We ran PET-OMat-S (machine-learned potential) on Ba6In5N [R-3c] (-3.6% biaxial strain in the (11-20) plane, other dimensions held) and found that its energy relative to the unstrained cell is 19.40 meV/atom and its mean in-plane stress, positive in tension is -2.547 GPa.
We ran PBEsol on monoclinic AlNbO4 (-2.4% axial strain in the [100] direction) and found that its volume is 11.6 Å³/atom.
When cuprite Cu2O (+1.5% axial strain in the [111] direction) is calculated with HSE06+D3(BJ), the computed band gap is 2.08 eV. Measurements on unstrained Cu2O (Pn-3m) find a band gap of 2.1 eV (298 K).
When cubic Rb2MnF6 (-1.6% biaxial strain parallel to (111)) is calculated with PBEsol, the net moment is 0.33 μB/atom.
When trigonal ordered LuIn0.5Ga0.5O3 [P-3m1] is calculated with MACE-MPA-0+D3(BJ) (machine-learned potential) (remark: without LO-TO splitting), the top optical phonon is 643 cm-1.
We ran PET-OMat-S (machine-learned potential) on hexagonal Re3Co3Pt2 intermetallic [P-6m2] and found that its shear modulus (Hill average) is 115.5 GPa, its Young's modulus (Hill average) is 300.7 GPa, its elastic constant C11 is 426.1 GPa, its elastic constant C12 is 196.9 GPa, its elastic constant C13 is 153.1 GPa and its elastic constant C33 is 425.1 GPa.
We ran LDA on cubic Zn4SeO7 [F-43m] (remark: without LO-TO splitting) and found that its top optical phonon is 677 cm-1.
When monoclinic YNbO4 (yttrium niobium oxide) [P21/c] (uniaxially strained by +2.4% along [001], zero transverse strain) is calculated with revPBE (remark: doubtful: the differences between the cells may be largely numerical noise or rounding), the hole mass (harmonic mean over directions) is 7.369 m_e.
We ran PBE0@PBE on rhombohedral Ge3Hf3N8 [R3] and found that its computed band gap is 2.94 eV.
We ran optB88-vdW on monoclinic InTaAs2Cl2 [Pm] (-0.8% biaxial strain parallel to (001)) and found that its energy relative to the unstrained cell is 0.584 meV/atom and its mean in-plane stress, positive in tension is -0.453 GPa.
When monoclinic MnGe3SSe3 [Pm] is calculated with rev-vdW-DF2, the volume is 21.4 Å³/atom.
We ran PBE on LiV8Ag3 [P4/mmm] and found that its energy of formation is 0.38 eV/atom.